DFT results

Ga₂SiS [I4̄2d, no. 122] was studied in r2SCAN meta-GGA, where its static permittivity ε_s in the screened Coulomb potential of a point charge equals 13.9. HgP [C2/m, no. 12] was studied in r2SCAN meta-GGA, where its static permittivity ε_s in the screened Coulomb potential of a point charge equals 14.9. Within r2SCAN+rVV10, BaTeS₃ [Pnma, no. 62] is found to have a static permittivity ε_s in the screened Coulomb potential of a point charge of 13.0. Within r2SCAN meta-GGA, La₄Ti₃O₁₂ [R3̄, no. 148] is found to have a static permittivity ε_s in the screened Coulomb potential of a point charge of 58.2. Within r2SCAN meta-GGA, GaAl₂As₃ [Cc, no. 9] is found to have a static permittivity ε_s in the screened Coulomb potential of a point charge of 11.2. LaWN3 [R3c] was studied in r2SCAN meta-GGA, where its static permittivity ε_s in the screened Coulomb potential of a point charge equals 70.3. K2CuVSe4 [Fddd] was studied in r2SCAN meta-GGA, where its static permittivity ε_s in the screened Coulomb potential of a point charge equals 8.7. Within r2SCAN meta-GGA, wolframite-type ScTaO₄ is found to have a static permittivity ε_s in the screened Coulomb potential of a point charge of 22.0. Within r2SCAN+rVV10, Ba₄In₂Te₂Se₅ [P4/mbm, no. 127] is found to have a static permittivity ε_s in the screened Coulomb potential of a point charge of 13.6. Within r2SCAN meta-GGA, MgCdSi2P4 [I-42m] is found to have a static permittivity ε_s in the screened Coulomb potential of a point charge of 11.1. Within r2SCAN+rVV10, K₂GeSe₃ [P1̄, no. 2] is found to have a static permittivity ε_s in the screened Coulomb potential of a point charge of 7.4. Within r2SCAN meta-GGA, K₃PS₄ [Pnma, no. 62] is found to have a static permittivity ε_s in the screened Coulomb potential of a point charge of 7.5. Al₂SbP [I4̄2d, no. 122] was studied in r2SCAN meta-GGA, where its static permittivity ε_s in the screened Coulomb potential of a point charge equals 10.9. CsZnScS₃ [Cmcm, no. 63] was studied in r2SCAN+rVV10, where its static permittivity ε_s in the screened Coulomb potential of a point charge equals 11.7. Be₂Ge₂As₃P [C2, no. 5] was studied in r2SCAN meta-GGA, where its static permittivity ε_s in the screened Coulomb potential of a point charge equals 11.8. Within r2SCAN+rVV10, Be₂TeSe [I4̄2d, no. 122] is found to have a static permittivity ε_s in the screened Coulomb potential of a point charge of 7.9. FeSi₄P₄ [P1, no. 1] was studied in r2SCAN meta-GGA, where its static permittivity ε_s in the screened Coulomb potential of a point charge equals 17.9. Mg₃ZnTe₄ [P4̄3m, no. 215] was studied in r2SCAN+rVV10, where its static permittivity ε_s in the screened Coulomb potential of a point charge equals 8.0.